Calculated properties

r2SCAN ΔSCF predicts that a Zn atom (neighbours O at 1.88, 1.91, 2.08 and 2.39 Å; nearest metal Zn at 3.08 Å; 2.67 Å from the defect) at interstitial H (charge +1; as a hydroxyl; nearest metals Zn at 2.6 Å, Ga at 2.6 Å, Zn at 2.7 Å, In at 2.8 Å and In at 3.2 Å) in a-InGaZnO$_{4}$ obtained at a quenching rate of 3 K ps⁻¹ (remark: not checked against measurements; a learned potential made the glass; includes a lasting rearrangement of the glass; without the cell's charged background, about 0.2 eV higher per unit of positive charge) has a ΔBE(Zn 2p) relative to the Zn mean in the defect-free film of 0.70 eV. transition-state theory on ωB97M-V//r2SCAN+rVV10 predicts that the reaction O-H* + Hf(NO3)4 → O-Hf(NO3)3* + HNO3 on amorphous SiO2 with 4.1 OH per nm² (1.45 nm² cell, gas at 10 Pa) (remark: not checked against measurements; one patch of a glass that a learned potential made; the slab has a lower form) has an Arrhenius desorption energy E$_{des}$ of the gaseous product, T = 250 °C of 0.59 eV and a log10(k$_{des}$/s⁻¹) of the gaseous product at 250 °C of 12.4. r2SCAN+rVV10 predicts that the etch step *Zn + *OH + HF(g) → *Zn-F + H2O(g) (HF turning OH into H2O; once the site has reacted with 1 HF) on bare (10-10) surface of wurtzite ZnO (1.34 nm² cell) has a r(Zn–F) (newly formed bond, product) of 2.07 angstrom. RPBE//rev-vdW-DF2 predicts that the reaction Mo(acac)3(g) + 3/4 NH3(g) → Mo(s) + 3 CH3CHO(g) + 21/8 C2H4(g) + 3/4 HCN(g) + 3 CO(g) (acac: acetylacetonate) (remark: this method missed its lab check, putting depositions too far uphill) has an electronic energy of reaction of 6.72 eV, a Gibbs free energy of reaction at 200 °C and 1 bar partial pressure of each gas of -0.04 eV, a Gibbs free energy of reaction at 300 °C and 1 bar partial pressure of each gas of -1.30 eV and a Gibbs free energy of reaction at 400 °C and 1 bar partial pressure of each gas of -2.55 eV.